DFT results

r2SCAN with a full core hole gives an O atom (neighbours Ga at 1.80 Å (which has 4 O), Ga at 1.94 Å (4 O), In at 2.11 Å (5 O)) in a-InGaZnO₄ obtained at a quenching rate of 270 K ps⁻¹ (quenched sample #6, defects: none, rearranged to lower energy, broadening: 1 eV, energy calibration: measured ZnO peak) (remark: not checked against measurements; a learned potential made the glass) a maximum cross-section σ_max of the 1st of 3 O K-edge absorption peaks of 1.06 Mb, an O K-edge absorption cross section at the 2nd of 3 peaks of 0.76 Mb and a σ_peak (O K-edge XAS, peak 3 of 3) of 0.43 Mb.